Calculations on Hf₂Zr₂C in P4/mmm, No. 123 (SL with (m, n) = (3, 3)) with BEEF-vdW yield a volume of 19.4 Å³/atom. With r2SCAN, we obtain for NbMoAs₄ in P2/m, No. 10 (SL with (m, n) = (1, 1)) a computed energy gap of 0.00 eV. Calculations on an ultrathin sheet of BSe (bilayer, parallel stacking, Se over Se) with HSE06+D3 yield a computed energy gap of 3.42 eV. Calculations on Ta₅V₅Cu₂ in Pmma, No. 51 (SL with (m, n) = (2, 2)) with r²SCAN+SOC (remark: doubtful: it includes the strain energy of another functional's geometry) yield a heat of formation of 0.11 eV per atom. Calculations on Ba₂SbSnAs in P2₁/m, No. 11 with optPBE-vdW yield a heat of formation of -0.88 eV per atom. Calculations on YAuCd in P4/mmm with r2SCAN yield a heat of formation of -0.60 eV per atom. With SevenNet-l3i5 (machine-learned potential), we obtain for Ag₂Au₂SnGeO₄ in C2, No. 5 (SL with (m, n) = (1, 1)) a bulk modulus B of 55 GPa. With HSEsol, we obtain for IrPtSi2 in Pmc21 (1 + 1 superlattice) a volume of 14.2 Å³/atom. Calculations on Cu3Au-type VIr₃ with PBEsol yield a heat of formation of -0.49 eV per atom. Calculations on MgMnSe2 in P4/nmm (2 + 2 superlattice) with r2SCAN (remark: not the ground state) yield a volume of 20.4 Å³/atom. Calculations on CoRhPt₄ in Cmme, No. 67 (SL with (m, n) = (2, 2)) with PBEsol yield a density of states within about 0.4 eV of the Fermi energy of 1.252 states/eV per atom, a spin polarisation of the electronic states near the Fermi level of -16.13 % and a maximum atom-resolved spin moment of 2.007 μB. With r2SCAN, we obtain for TiNbMoRu4Ag in P4mm (2 + 2 superlattice) a volume of 15.1 Å³/atom. With HSE06, we obtain for Ca₂CdZnS₄ in Pmm2, No. 25 a computed energy gap of 3.10 eV. Calculations on TaPtSe₃Te in P3m1, No. 156 with r²SCAN+D3(BJ) yield a density of states within about 0.4 eV of the Fermi energy of 0.338 states/eV per atom. Calculations on PdCuIn₂Bi in P3m1, No. 156 with HSE06 yield a computed energy gap of 0.00 eV. With LC-ωPBE, we obtain for Fe4Ti2SiGe in P4/mmm (1 + 1 superlattice) (remark: doubtful: differences from other cells or methods may come from unequal k-meshes, smearings or other settings) a computed energy gap of 6.42 eV.